First-principles data

CH3CH2OH* + F* → CH3CH2O* + HF* step on the (111) surface of Pt
functional: rev-vdW-DF2
remark: this method missed its lab check; a lower minimum lies just before the saddle; the top lies below the separated reactants or products
activation barrier from reactants adsorbed at infinite separation: -0.19 eV

the reaction MoH2Cp2* + H* → MoH2(Cp)* + CpH* on Si-terminated tetragonal MoSi2(112) precovered with 7.3 H per nm², 1.65 nm² cell
functional: optB88-vdW//rev-vdW-DF2
remark: the same calculation in rev-vdW-DF2 missed its lab check on clean surfaces' barriers; the surface itself rearranges; the path may rise further; only an estimate, as no saddle converged
activation barrier from reactants adsorbed at infinite separation: 1.62 eV

reaction of adsorbed N2H4 with adsorbed I to form adsorbed NH2NH and HI on the N-terminated (10-11) surface of ε-TaN
functional: optB88-vdW//rev-vdW-DF2
remark: the same calculation in rev-vdW-DF2 missed its lab check
activation barrier from reactants adsorbed at infinite separation: 1.60 eV

reaction Hf(N(CH3)2)3(NH2)(Cp)* + H* → Hf(N(CH3)2)2(NH2)(Cp)* + HN(CH3)2* on Hf/N-terminated HfN(100)
functional: optB88-vdW//rev-vdW-DF2
remark: the same calculation in rev-vdW-DF2 missed its lab check; a much lower path may exist
activation barrier from reactants adsorbed at infinite separation: 2.00 eV

the reaction Ir(CH2CHCH2)3* + O* → Ir(CH2CHCH2)2* + CH2CH(CH2)O* on Ir(100)
functional: RPBE//rev-vdW-DF2
remark: only an estimate, as no saddle converged
activation barrier from reactants adsorbed at infinite separation: 0.20 eV

surface step CpRh(cod)* + O* → CpRh(cyclo[CCH2CH2CHCHCH2CH2CH])* + OH* on the Rh(100) surface, cod: 1,5-cyclooctadiene
functional: r²SCAN+rVV10//rev-vdW-DF2
remark: the same calculation in rev-vdW-DF2 missed its lab check
activation barrier from reactants adsorbed at infinite separation: 1.62 eV

elementary step BH3* + I* ⟶ BH2* + HI* on I-precovered Mo(110) at 6.2 I per nm², slab area 1.12 × 10⁻¹⁴ cm² per cell
functional: RPBE//rev-vdW-DF2
remark: the barrier may be too high, as the path starts above the reactants' lowest state
activation barrier from reactants adsorbed at infinite separation: 1.74 eV
activation barrier for the back reaction starting from separately adsorbed products: 0.04 eV

the reaction AlH(CH3)2F* + RuF4* → Ru(CH3)F4* + AlH(CH3)F* on Al/Ru-terminated RuAl(110)
functional: RPBE//rev-vdW-DF2
remark: only an estimate, as no saddle converged
activation barrier from reactants adsorbed at infinite separation: 1.21 eV

TiBr4* + SiI3* → TiBr3* + SiBrI3* over Si-terminated C49 TiSi2(021), with the axes ordered a < c < b
functional: r²SCAN+rVV10//rev-vdW-DF2
remark: the same calculation in rev-vdW-DF2 missed its lab check; an adsorbed state has a lower form, perhaps behind a barrier; the surface itself rearranges; an adsorbate has partly split; close to its periodic image, so may depend on the cell's size; only an estimate, as no saddle converged; further bonds break past the saddle
activation barrier from reactants adsorbed at infinite separation: 0.78 eV

step SiH4* + I* → SiH3* + HI* on Mo5Si3(110) with Si termination
functional: r²SCAN+rVV10//rev-vdW-DF2
remark: the same calculation in rev-vdW-DF2 missed its lab check; the barrier may be too low, as DFT didn't follow the whole path; a much lower path may exist
activation barrier from reactants adsorbed at infinite separation: 2.55 eV

TaI5* + H* → TaI4* + HI* on Al-terminated Al3Ta(110) with a H precoverage of 17.2 per nm², slab area 1.4 × 10⁻¹⁴ cm² per cell
functional: rev-vdW-DF2
remark: this method missed its lab check on clean surfaces' barriers; the surface itself rearranges; it may split as it lands; the barrier may be too high, as the path starts above the reactants' lowest state; the layer rearranges into a higher form than its reference, and a lower one may exist; the search may have missed a lower arrangement of the layer; may include a further rebuilding of the surface; the path's real top is probably higher; only an estimate, as no saddle converged
activation barrier from reactants adsorbed at infinite separation: 3.07 eV

reaction Ni(acac)2* + H* → Ni(acac)* + Hacac* on Al/Ni-terminated NiAl(110) precovered with 11.0 H per nm², 1.64 nm² cell, Hacac: acetylacetone (enol), acac: acetylacetonate
functional: r²SCAN+rVV10//rev-vdW-DF2
remark: the same calculation in rev-vdW-DF2 missed its lab check on clean surfaces' barriers; a lower path, on which other bonds change too, may exist; only an estimate, as no saddle converged
activation barrier from reactants adsorbed at infinite separation: 1.20 eV